gaseous AuMe⁺ (doublet, cation of: methylgold) was studied in ωB97X-D3(BJ), where its Au Hirshfeld charge equals 0.77 e, its total Hirshfeld charge of the methyl group equals 0.23 e, its Hirshfeld spin population on the Au atom equals 0.67 and its Hirshfeld spin population of the methyl group equals 0.33.
Within ωB97X-D3(BJ), gaseous AuCl(C2H4)⁻ (doublet, anion of: chloro(ethylene)gold) is found to have an Au Hirshfeld charge of 0.01 e, a Cl Hirshfeld charge of -0.55 e, a total Hirshfeld charge of the C2H4 fragment of -0.46 e, a Hirshfeld spin population on the Au atom of 0.13, a Hirshfeld spin population on the Cl atom of 0.03 and a Hirshfeld spin population on the ethylene ligand of 0.84.